DFT results

We ran r2SCAN molecular dynamics on a PKA on the C sublattice of SiC (space group F4̄3m) (primary knock-on atom with 4 bonds to Si, given 24.8 eV of kinetic energy roughly 3° from [110], 33° from head-on with a bonded neighbor, aimed 0.2 Å wide of the C atom 3.1 Å ahead, one 184-atom simulation at 0 K) and found that its final number of carbon vacancies (V_C) is 0.00, its final number of silicon vacancies (V_Si) is 0.00, its final N_int + N_off-site + N_antisite is 2, its number of atoms relocated to another lattice site of their own species is 0.00 and its distance between the initial and final positions of the primary knock-on atom (PKA) is 2.0 Å.

We ran optB88-vdW//r2SCAN+rVV10 on MoF6 adsorbed on a full inhibitor layer of ethanol (bound by EtOH → C2H5O* + ½ H2; 6.7 per nm²) on clean TiN(100) (slab cell with a surface area of 1.78 nm²) (remark: not checked against measurements; it binds more strongly between the inhibitors; its electronic state is in doubt; the adsorbed precursor is ionized, so this holds only at about one per cell) and found that its adsorption energy for molecular (undissociated) adsorption, negative if favourable is -1.52 eV.